Calculated properties

Task: estimate the r2SCAN+rVV10 result for a Pca2_1 HfO2 (110) slab in vacuum (8 cation layers) (polar along c, peroxide formed by adding 3 O to each face of the 36 Å² cell) (remark: not checked against measurements).
Answer: mean bond length of peroxide O bound to 3 cations (at the face with the lower vacuum level) 2.16 Å and mean Bader charge of peroxide O bound to 3 cations (at the face with the lower vacuum level) -0.80 e